{"formula": "AcCs3Se6U2", "sg": "C2/m", "xc": "r2SCAN+rVV10", "VB effective density of states at room temperature [cm^-3]": 4.5e+20, "spacing between the uppermost valence band and the next one of like spin [eV]": 0.00, "energy separation between the spin-up and spin-down valence-band maxima [eV]": 2.29}
{"formula": "RbNiInCl6", "sg": "P312", "xc": "r2SCAN+U+rVV10", "VB effective density of states at room temperature [cm^-3]": 5.3e+20, "spacing between the uppermost valence band and the next one of like spin [eV]": 0.00, "energy separation between the spin-up and spin-down valence-band maxima [eV]": 0.30}
{"formula": "BiCl6CsCu", "sg": "C2", "xc": "r2SCAN+rVV10", "VB effective density of states at room temperature [cm^-3]": 9.1e+20, "spacing between the uppermost valence band and the next one of like spin [eV]": 0.00, "energy separation between the spin-up and spin-down valence-band maxima [eV]": 0.01}
{"formula": "Mg2NiSbO6", "sg": "P21/m", "xc": "r2SCAN+U", "VB effective density of states at room temperature [cm^-3]": 6.5e+19, "spacing between the uppermost valence band and the next one of like spin [eV]": 0.01, "energy separation between the spin-up and spin-down valence-band maxima [eV]": 0.23}